| Formula | Symmetry | System | Functional | Remark | Result |
|---|---|---|---|---|---|
| a rearranged form of bare monoclinic ZrO2(001), after adsorbing 5.6 HCl per nm² | - | 1.07 nm² cell | r²SCAN+rVV10 | a rebuilt layer, which a real surface needn't reach | mean Bader charge before the modification (surface Zr bonded to 1 Cl of the added atoms) 2.61 e; mean Bader charge after the modification (surface Zr bonded to 1 Cl of the added atoms) 2.64 e; mean length of the intact back bonds to O before the modification (surface Zr bonded to 1 Cl of the added atoms) 2.107 Å; mean length of the intact back bonds to O after the modification (surface Zr bonded to 1 Cl of the added atoms) 2.127 Å |
| amorphous InGaZnO4 capped with amorphous SiO2 | - | O vacancy with added N (charge 0; spin moment 1 μB; 1.3 Å into the amorphous InGaZnO4 from the interface; nearest its centre are N at 0.0 Å, Ga at 1.9 Å and In at 2.2 Å) in a stack | PBEsol on HSE06 geometries | atoms' shifts narrowly missed their lab check; one small model of the interface | initial-state O 1s binding-energy shift caused by the defect (one atom 3.0 Å from the defect's centre, the higher in value of 2 sorts there) 0.22 eV; initial-state O 1s binding-energy shift caused by the defect (mean over 2 atoms 3.1 Å from the defect's centre) 0.00 eV; initial-state Zn 2p binding-energy shift caused by the defect (one atom 3.2 Å from the defect's centre) 0.06 eV; initial-state O 1s binding-energy shift caused by the defect (one atom 3.2 Å from the defect's centre, the lower in value of 2 sorts there) -0.03 eV; initial-state O 1s binding-energy shift caused by the defect (one atom 3.2 Å from the defect's centre, the higher in value of 2 sorts there) 0.08 eV; initial-state O 1s binding-energy shift caused by the defect (mean over 2 atoms 3.3 Å from the defect's centre) -0.04 eV |
| amorphous oxide with a metal composition of In:Ga:Zn = 4:1:1 | - | O atom (bonded to 2 In and 1 Ga; 3.36 Å from the defect) at an O vacancy holding one H (charge -1; as H on metal; the missing O was bonded to 4 In; nearest metals In at 1.8 Å, In at 2.1 Å, In at 2.5 Å, In at 2.5 Å and Ga at 3.4 Å) | r²SCAN | not checked against measurements; a learned potential made the glass; it may ionize in a larger cell; metals trap two of the electrons, and in HSE06 such forms are almost never as stable as charge +1; without the cell's charged background, about 0.2 eV higher per unit of positive charge; with the core hole its sign may differ | initial-state O 1s binding-energy shift (relative to its element's mean in the defect-free film) 0.15 eV; initial-state O 1s binding-energy shift (relative to the same atom without the defect) -0.08 eV |
| Si-N hydrolysis at SiF2-NH in the silicon nitride model ring SiF2NH(SiH2NH)3 (aq) | - | microsolvated by 3 additional waters, in pure water, associative channel | LC-ωPBE-D3(BJ)/SMD//B3LYP-D4 | this method missed its lab check | Gibbs energy of the reactant complex relative to the separated reactants (25 °C) 25.8 kJ/mol; Gibbs energy of the first transition state relative to the separated reactants (Si-O forms, 25 °C) 40.4 kJ/mol; Gibbs energy of the first intermediate relative to the separated reactants (adduct, 25 °C) 21.4 kJ/mol; Gibbs energy of the second transition state relative to the separated reactants (H transfer, 25 °C) 33.4 kJ/mol; Gibbs energy of the second intermediate relative to the separated reactants (adduct, 25 °C) 15.5 kJ/mol; Gibbs energy of the third transition state relative to the separated reactants (H transfer, 25 °C) 25.3 kJ/mol |
| amorphous In-Ga oxide (In:Ga = 1:5) | - | Ga atom (bonded to 4 O at 1.83 to 1.91 Å) (the lower in coupling of 2 such), defect-free, quenched sample 5 | LAK on r²SCAN geometries | such values missed their lab check; a learned potential made the glass | quadrupole coupling C_Q of ⁷¹Ga -16.3 MHz |
| gaseous InF3(CO) | - | name: carbonyltrifluoroindium | CCSD(T)//ωB97X-D3(BJ) | not checked against measurements | adiabatic electron affinity (the anion is in loosely held pieces) 2.08 eV; anion vertical detachment energy (the anion is in loosely held pieces) 3.68 eV |
| Sr,W-codoped polar orthorhombic HfO2 (Pca2₁) with 6.25% Sr and 6.25% W on the cation sites | - | zero stress, single Hf28Sr2W2O64 SQS, single domain, axis 1 ∥ long axis, axis 3 ∥ P (fluorite reference) | r²SCAN+rVV10 | not checked against measurements | piezoelectric constant e33 -1.61 C/m²; piezoelectric constant e31 -2.11 C/m²; piezoelectric constant e32 -1.55 C/m²; piezoelectric constant e15 -0.26 C/m²; piezoelectric constant e24 0.67 C/m² |
| siloxane-reconstructed bare α-quartz SiO2(0001) after addition of HF at 0.7 nm⁻² | - | recoil ejection of SiF from the surface, 23.94 eV of recoil energy imparted along the outward normal to the entire SiF moiety, attached via 3 Si–O bonds with its Si lying 1.52 Å beneath the topmost atom, 1.44 nm² simulation cell, 0 K, single run | r²SCAN molecular dynamics | - | greatest force pulling the SiF back 12.76 eV/Å; rise of the SiF at the greatest force 0.86 Å; angle of its flight from the normal (as the SiF comes clear) 18 degrees; kinetic energy of its lateral motion (as the SiF comes clear) 0.37 eV; kinetic energy of its rotation and vibration (as the SiF comes clear) 1.38 eV; kinetic energy of the slab (as the SiF comes clear) 1.28 eV |
| amorphous InGaZnO4 | - | Ga atom (neighbours O at 1.84, 1.85 and 1.89 Å; nearest metal Zn at 2.90 Å; 1.97 Å from the defect) with the most spin in its sphere at an O vacancy holding one H (charge 0; as H on metal; the missing O was bonded to 1 In, 1 Ga and 2 Zn; nearest metals Ga at 2.0 Å, Zn at 2.2 Å, In at 2.3 Å, Zn at 2.4 Å and In at 3.5 Å) | LAK on r²SCAN geometries | not checked against measurements; a learned potential made the glass; it may ionize in a larger cell; the isotropic part lacks core polarization; this form is never the stable one in HSE06 | isotropic ⁶⁹Ga hyperfine coupling 3511 MHz; principal ⁶⁹Ga hyperfine value (smallest in size) 3433 MHz; principal ⁶⁹Ga hyperfine value (middle in size) 3434 MHz; principal ⁶⁹Ga hyperfine value (largest in size) 3665 MHz |
| ordered Hf0.5Zr0.5O2 | Pc | complex of a substitutional Sr impurity at the Hf site and a substitutional Si impurity at the Hf site, polar orthorhombic phase, Hf and Zr in alternate (001) planes, charge -1, spin 1/2, about C1 symmetry, nucleus: O with 1 Si at 1.68 Å, 1 Zr at 2.25 Å and 1 Sr at 2.62 Å, 2.07 Å from the atom with the most spin | HSE | this charge is never the stable one | net p spin on the atom (in its PAW sphere) 0.298 electrons |
| reaction W((CH3)3CN)2(N(CH3)2)2(g) + 2 (CH3)2NNH2(g) → W(s) + 4 HN(CH3)2(g) + 3 CH3NCH2(g) + CH3CN(g) | - | - | RPBE//rev-vdW-DF2 | this method missed its lab check, putting depositions too far uphill | electronic reaction energy 1.78 eV; reaction free energy with each gas at 1 bar (200 °C) -2.57 eV; reaction free energy with each gas at 1 bar (300 °C) -3.40 eV; reaction free energy with each gas at 1 bar (400 °C) -4.21 eV |
| isolated Cl adatom on single-layer MoTe2 | - | - | r²SCAN+rVV10 | this method missed its lab check on barriers | hopping diffusion barrier in the easiest direction 0.118 eV |
| Al(CH3CH(CH2)CH3)2Cl(ad) → Al(CH3CH(CH2)CH3)Cl(ad) + CH3CH(CH2)CH3(ad) on RuAl(110) (Al/Ru-terminated) | - | - | harmonic transition-state theory on optB88-vdW//rev-vdW-DF2 | the same calculation in rev-vdW-DF2 missed its lab check on barriers | log10 of the forward rate constant in s⁻¹ (200 °C) 10.7; log10 of the forward rate constant in s⁻¹ (300 °C) 11.1; log10 of the forward rate constant in s⁻¹ (400 °C) 11.4; log10 of the backward rate constant in s⁻¹ (300 °C, per site at unit coverages) 9.1; log10 of the reaction probability per collision from the gas (300 °C) 0.0 |
| otherwise hydrogen-covered silicon (110) face | - | band of the bend of SiH bonded to three Si (4 modes per cell) at the reacting site after the step PH3(g) → PH2* + H* (at two bonded surface atoms (bare Ge and bare Ge)), 1.3 nm² surface cell | GGA-PBEsol | not checked against measurements; the product may have lower forms; rough, from few k-points | infrared intensity (per cell, summed over both in-plane directions) 1200 km/mol |
| amorphous indium-gallium oxide (1:2 In:Ga) | - | O vacancy with one H 3.7 Å away (charge 0; as H on metal; the missing O was bonded to 3 Ga; the metals nearest to the vacant site are Ga at 1.8 Å, Ga at 1.9 Å, In at 2.7 Å, Ga at 2.9 Å and Ga at 3.8 Å) | r²SCAN | not checked against measurements; a learned potential made the glass; this form is never the stable one in HSE06 | standard deviation of the whole ESR pattern from In, Ga and H hyperfine splittings 106.7 mT; standard deviation of the whole ESR pattern from In, Ga and H hyperfine splittings (without the nucleus that adds most) 19.7 mT; participation ratio of the spin (as a share of a cell of about 180 atoms) 0.033 |
| InSb (F-43m) with Si replacing 1.56% of the In atoms (2.3×10²⁰ cm⁻³) | - | neutral dopant superlattice, r2SCAN+rVV10 cell parameters of the undoped host | r²SCAN | the same calculation in HSE06 missed its lab check | change from spin-orbit coupling in the optical effective mass (undoped host with as many electrons in rigid bands) 0.0 % |
| gold (111) surface, bare before adsorption, with 27.5 × 10¹⁴ F atoms/cm² adsorbed | - | removal of one surface atom as AuF3(g), 0.87 nm² supercell | RPBE//r²SCAN+rVV10 | not checked against measurements; a rebuilt layer, which a real surface needn't reach; an upper bound | removal energy (at the easiest site found, with any ligands taken from the surface) 1.01 eV |
| CdTe | F-43m | Na on Cd's site at the perfect screw dislocation, Burgers vector 1/2⟨110⟩, line along ⟨110⟩, core structure: shuffle set, in the middle of a six-membered ring, one defect per 18.5 Å of line | HSE06 on r²SCAN geometries | not checked against measurements | most stable charge state (at the core, Fermi level at mid-gap) -1 e; most stable charge state (in the bulk, Fermi level at mid-gap) -1 e; transition level above the bulk valence band (+1/-1, at the core) 0.57 eV |
| GaN(10-10) facet whose top Ga atoms each carry one NH2 and whose top N atoms each carry one H | - | etch step *Ga + *NH2 + HCl(g) + H2O(g) → *Ga-Cl + H2O(g) + NH3(g) (HCl turning NH2 into NH3, with H2O as the proton's relay), cell area 0.99 nm² | r²SCAN+rVV10 | - | highest occupied level of the slab (before the step, relative to vacuum) -5.09 eV; lowest unoccupied level of the slab (before the step, relative to vacuum) -2.53 eV; highest occupied level of the slab (after the step, with any gaseous product gone, relative to vacuum) -5.49 eV; lowest unoccupied level of the slab (after the step, with any gaseous product gone, relative to vacuum) -2.91 eV |
| Sn/Nb(110), single adatom at a close-packed step | - | - | transition-state theory on PBEsol | the same calculation in r2SCAN+rVV10 missed its lab check on barriers; the prefactor is assumed, and may be tenfold off | rate per path of descending the step by exchange (25 °C) 1700 s⁻¹; rate per path of descending the step by exchange (100 °C) 110000 s⁻¹; rate per path of descending the step by exchange (250 °C) 1.2e+07 s⁻¹; rate per path of descending the step by exchange (400 °C) 1.6e+08 s⁻¹ |
| ZrSi2 | Cmcm | Ar in an interstitial position, Ar_Si plus the displaced Si atom, 1 bar Ar atmosphere, compound formation excluded | r²SCAN+rVV10 on rescaled r²SCAN geometries | not checked against measurements | log10 of the solubility in Ar atoms per host atom (100 °C) -116.2; log10 of the solubility in Ar atoms per host atom (400 °C) -67.4; log10 of the solubility in Ar atoms per host atom (800 °C) -44.7 |
| amorphous gallium-zinc oxide (1:5 Ga:Zn) | - | O atom (bonded to 1 Ga and 3 Zn at 1.93 to 2.07 Å), non-defective cell, melt-quench realization 3 | LAK on r²SCAN geometries | such values missed their lab check; a learned potential made the glass | quadrupole coupling C_Q of ¹⁷O -2.38 MHz |
| interstitial hydrogen in amorphous tin zinc oxide (Sn:Zn = 1:1) | - | averaged across sites | r²SCAN | a learned potential made the glass; not checked against measurements; the RPA puts such levels lower in energy | transition level below conduction band (+1/-1, counting only the hydride at -1) -1.23 eV |
| clean Cu2O(111) | - | surface Cu atom (bonded to O, and to F of the adsorbate; 1.1 Å below the adsorbate-free surface's top heavy atom; one of 4 alike) beside reacted NF3 (split into NO (with O from the slab, with no bond to the surface) and 3 × F (on Cu)), at a coverage of 0.81/nm² | r²SCAN ΔSCF on r²SCAN+rVV10 geometries | its lab check passed, but had no case like this; another termination may be more stable; the surface is metastable, as it has a lower form; includes a rearrangement of the slab; other products may be lower; less sure, as electrons probably drifted into a level that the hole pulls down; less sure for a transition metal in a compound | core-level Cu 2p3/2 binding-energy shift (relative to the substrate's own line) -0.67 eV; final-state (screening) part of the Cu 2p3/2 shift (relative to the substrate's own line) -0.48 eV |